DFT results

We ran optB88-vdW//rev-vdW-DF2 on the reaction Si3H8* + Cl* → SiH3SiH2SiH2* + HCl* on Si-terminated ZrSi2(021) (axes c < a < b) (remark: not checked against measurements; a pose with a barely broken bond is lower) and found that its reaction energy with each species adsorbed separately is 0.65 eV.
We ran a mean-field microkinetic model on optB88-vdW//rev-vdW-DF2 (worse than guessing on published processes) on thermal ALD of Ru on Ru(0001) from Ru(cymene)(tmm), then O2, then H2 (doses: 10 Pa for 2 s then 100 Pa for 10 s then 100 Pa for 10 s, with 5 s purges, cymene: p-cymene, tmm: trimethylenemethane) (remark: this model missed its lab check; the model has no sink for the precursor's carbon, so any that stays limits growth; self-limited growth) and found that its net Ru gain per ALD cycle at a substrate temperature of 200 °C is 1.2 atoms/nm², its net Ru gain per ALD cycle at a substrate temperature of 300 °C is 1.3 atoms/nm² and its net Ru gain per ALD cycle at a substrate temperature of 400 °C is 1.3 atoms/nm².
We ran r2SCAN+rVV10 on wurtzite-structure ZnO with 25% of its cation sites occupied by Cd ((0001)-oriented film at +3% biaxial strain, single Zn36Cd12O48 special quasirandom structure, monodomain) (remark: not checked against measurements) and found that its stiffness tensor element c11 is 182 GPa, its stiffness tensor element c12 is 116 GPa, its stiffness tensor element c13 is 104 GPa, its stiffness tensor element c33 is 128 GPa and its stiffness tensor element c44 is 37 GPa.
When the reaction O-H* + MoO2Cl2 → O-MoO2Cl* + HCl at a full inhibitor layer of dichlorodimethylsilane (bound by SiMe2Cl2 + H* → SiC2H6Cl* + HCl; 2.8 per nm²) on amorphous SiO2 with 4.1 OH per nm² (1.45 nm² cell, gas at 10 Pa) is calculated with transition-state theory on optB88-vdW//r2SCAN+rVV10 (remark: not checked against measurements; one patch of a glass that a learned potential made; the slab has a lower form; with estimated vibrations), the Arrhenius E_a of the reaction from the adsorbed state at 400 °C is 0.80 eV, the log10 of the forward rate constant from the adsorbed state (s⁻¹) at 400 °C is 5.8, the common logarithm of the rate coefficient for the reverse process (per second) at 400 °C is 11.3 and the log10 of the fraction of impinging molecules that react at 400 °C is -7.6.
When an isolated system of one neutral phosphorus atom and one neutral rhenium atom (classical trajectories on the repulsive branch of the lowest potential curve found, at the stated c.m. energy) is calculated with scalar-relativistic PBE0 (remark: not checked against measurements), the diffusion cross-section Q⁽¹⁾ at E = 100 eV is 3.97 Å², the diffusion cross-section Q⁽¹⁾ at E = 300 eV is 2.47 Å², the diffusion cross-section Q⁽¹⁾ at E = 1000 eV is 1.30 Å² and the diffusion cross-section Q⁽¹⁾ at E = 3000 eV is 0.667 Å².
When N on Si's site in β-Si3N4 (space group P63/m) (charge 0, spin 1/2, about C1 symmetry, nucleus: Si with 4 N at 1.71 to 1.77 Å, 2.63 Å from the atom with the most spin) is calculated with HSE06 (remark: the isotropic part lacks core polarization), the isotropic HFCC of ²⁹Si is -30.5 MHz and the b(²⁹Si) (A∥ = a + 2b) is -2.47 MHz.
When a F_i-F_O pair in InGaZnO4 (space group P2/m) (cation-ordered structure, lowest-energy configuration for each charge state) is calculated with HSE06 (remark: not checked against measurements), the transition level ε(2+/+) measured from the VBM is 0.15 eV, the d(E_T − E_V)/dp, +2/+1 level is -22 meV/GPa and the pressure derivative of the (+2/+1) level depth below the conduction-band minimum is 45 meV/GPa.
We ran rev-vdW-DF2 on an antiparallel bilayer of PtSe2 on HfS2 in AbC BaC stacking (sites lettered from the bottom, anions in capitals, strained to a common lattice) (remark: not checked against measurements) and found that its VBM relative to the vacuum level above is -5.761 eV and its E_C − E_vac,top is -5.417 eV.
We ran ωB97X-D3(BJ) on gaseous IrS2 (name: iridium disulfide) and found that its net atomic charge of iridium in the Hirshfeld scheme is 0.12 e, its Hirshfeld charge per S atom is -0.06 e, its Ir Hirshfeld spin population is 0.60, its lowest Hirshfeld spin population among the sulfur atoms is -0.24 and its maximum Hirshfeld atomic spin population for S is 0.64.
We ran r2SCAN on the Σ17 (410)[001] symmetric tilt grain boundary in rock-salt ZrN (remark: not checked against measurements) and found that its specific grain boundary energy is 2.247 J/m² and its V_xs/A is 1.19 Å.
When the gas-phase reaction Al(CH3O)(CH3)2 → Al(CH3O)(CH3) + CH3 is calculated with ωB97M(2)//PBE0-D3(BJ) (remark: not checked against measurements), the enthalpy of reaction at 298 K is 350.9 kJ/mol.
When gaseous InF(OH) (name: fluoro(hydroxo)indium) is calculated with ωB97X-D3(BJ), the ZPE is 0.384 eV.